Computed values

At the r2SCAN+rVV10 level, an N atom (bonded to 2 C and Hf; one of 2 alike) of intact adsorbed Hf(NMe2)4 on hydroxylated monoclinic HfO2 (-111) facet with 2.3 terminal OH and 2.3 μ-OH groups per nm² (coverage 0.76 per nm²) (remark: at best metastable, as a reacted form is lower) shows a shortest N–C bond length of 1.44 angstrom, a largest bond length d(N–C) of 1.45 angstrom, a r(N-Hf) of 2.06 angstrom and a perpendicular height above the outermost heavy atom of the adsorbate-free substrate of 3.1 angstrom. At the r2SCAN+rVV10 level, an N atom (in a molecule with no bond to the surface; bonded to 2 C and Si; accepting an H bond from O) of intact adsorbed trimethyl(pyrrolidino)silane on amorphous SiO2 surface with OH at an areal density of 4.1 nm⁻² (coverage 0.69 per nm²) (remark: one small patch, and a learned potential made the glass; the surface is metastable, as it has a lower form; at best metastable, as a reacted form is lower) shows a shortest N–C bond length of 1.49 angstrom, a largest bond length d(N–C) of 1.50 angstrom, a r(N-Si) of 1.77 angstrom, a d(H···A) of the H-bond accepted from O of 1.51 angstrom and a perpendicular height above the outermost heavy atom of the adsorbate-free substrate of 0.6 angstrom.